Calculated properties

monoclinic CrTi2Te4 in C2/m, UUD spin structure by LDA => net magnetic moment 0.1 μB per atom
Au2CoSn in P4/mmm by WC => net magnetic moment 0.4 μB per atom
monoclinic CrPd2Cu6 in C2/m by vdW-DF-C09 => net magnetic moment 0.4 μB per atom
Co10NiPtAl4 in Imm2, -3% uniaxial strain along [100] by r2SCAN (remark: doubtful: the cells may be in different spin or electronic states, so their differences needn't come from the stated change) => net magnetic moment 0.9 μB per atom
Fe3GaCd2 in P4/mmm by TASK => net magnetic moment 1.4 μB per atom
tetragonal FeCo9Zn2 in P4/mmm by PBEsol => net magnetic moment 1.3 μB per atom
tetragonal Mn2Ta2CSi2 in I4/mmm by LDA => net magnetic moment 0.1 μB per atom
cubic Cu4As6N12O in I-43m, at 9 GPa by HSE06 => net magnetic moment 0.2 μB per atom
MnAl in P4/mmm, spins 120° spiral by WC => net magnetic moment 0.0 μB per atom
orthorhombic TaNb2Cr2N5 in Imm2 by HISS => net magnetic moment 0.5 μB per atom
monoclinic MnNiV2O7 in C2, uniaxial strain ∥ [001]: -4.5%, transverse dimensions constant by LDA (remark: not the ground state) => net magnetic moment 0.4 μB per atom
tetragonal NdCuCoP2 in I-4m2 by HSE06 => net magnetic moment 0.6 μB per atom
TiTaFeRh in F-43m by BLYP => net magnetic moment 0.3 μB per atom
trigonal VPt2S2Se4 in P-3m1, ferromagnetic configuration by LDA => net magnetic moment 0.1 μB per atom
trigonal BaFeS2O8 in P-3m1, ε_[0001] = +1.5%, uniaxial by r²SCAN+rVV10 => net magnetic moment 0.3 μB per atom
monoclinic Na6CrFeSi2C2O14 in Pm, shear strain of +0.75% between the [010] and [100] directions by PBEsol (remark: not the ground state) => net magnetic moment 0.3 μB per atom